Calculated properties

DFT-r2SCAN run on InGa₄P₂Sb₃ (space group Cm), Sn_Sb (next to 2 Ga and 2 In), 1 in 9 finished: unit cell dimension a = 7.230 Å, unit-cell edge length b = 21.28 Å, lattice parameter c = 4.115 Å, mean distance between the dopant and its 4 nearest neighbours = 2.691 Å, per-atom volume change ΔV/V0 = -0.513 %
DFT-r2SCAN run on Sc₂TiRu₃Si₃ (space group Cm), Ni_Si (next to 3 Ru, 4 Sc and 2 Ti), 1 in 9 finished: unit cell dimension a = 6.884 Å, unit-cell edge length b = 11.85 Å, lattice parameter c = 3.263 Å, mean distance between the dopant and its 9 nearest neighbours = 2.610 Å, per-atom volume change ΔV/V0 = -0.684 %
DFT-r2SCAN run on Hf8Sn (space group I4/mmm) finished: unit cell dimension a = 9.587 Å, lattice parameter c = 4.331 Å, mass per unit volume = 12.90 g/cm³, average nearest-neighbor distance = 3.108 Å, smallest interatomic separation = 3.093 Å
DFT-PBEsol run on Ba3FeN3 (space group P63/m), Cl substituting for N, 1 in 12 finished: unit cell dimension a = 8.052 Å, lattice parameter c = 5.570 Å, average distance from the dopant atom to the nearest neighboring atom = 2.304 Å, per-atom volume change ΔV/V0 = 3.893 %
DFT-HSE06 run on Pb₂CdSe₃ (space group P3̄m1) finished: unit cell dimension a = 4.252 Å, lattice parameter c = 10.39 Å, mass per unit volume = 7.793 g/cm³, average nearest-neighbor distance = 2.972 Å, smallest interatomic separation = 2.886 Å
DFT-r2SCAN run on Fe6CoNi3 (space group P4mm), Ag substituting for Fe (site 1 of 6), 16.7% Ag finished: unit cell dimension a = 2.648 Å, lattice parameter c = 17.20 Å, mean distance between the dopant and its 12 nearest neighbours = 2.729 Å, per-atom volume change ΔV/V0 = 5.955 %
DFT-r2SCAN run on Pd₅AuCu₂ (space group I4/mmm) finished: unit cell dimension a = 5.446 Å, lattice parameter c = 7.804 Å
DFT-r2SCAN run on Ca₂VIr₃ (space group P6₃/mmc), Ti_V, 1 in 6 finished: unit cell dimension a = 5.548 Å, lattice parameter c = 7.923 Å, mean distance between the dopant and its 6 nearest neighbours = 2.609 Å, per-atom volume change ΔV/V0 = 0.529 %
DFT-r2SCAN run on FrIBrCl (space group R3m), Te_I, 1 in 8 finished: unit cell dimension a = 6.576 Å, lattice parameter c = 12.77 Å, mean distance between the dopant and its 2 nearest neighbours = 2.652 Å, per-atom volume change ΔV/V0 = -0.256 %
DFT-HSE06 run on Mg₆SSe₅ (space group C2/m) finished: unit cell dimension a = 6.641 Å, unit-cell edge length b = 11.50 Å, lattice parameter c = 6.638 Å, mass per unit volume = 3.979 g/cm³, average nearest-neighbor distance = 2.674 Å, cell angle beta (conventional cell) = 109.5 degrees
DFT-r2SCAN run on Sr2Pt4Zn3Ga (space group C222), Al substituting for Zn (4-fold site), 1 in 9 finished: unit cell dimension a = 6.071 Å, unit-cell edge length b = 6.082 Å, lattice parameter c = 10.54 Å, mean distance between the dopant and its 4 nearest neighbours = 2.488 Å, per-atom volume change ΔV/V0 = 0.072 %
DFT-HSE06 run on Y2ZrO5 (space group C2/c) finished: unit cell dimension a = 11.72 Å, unit-cell edge length b = 5.510 Å, lattice parameter c = 7.655 Å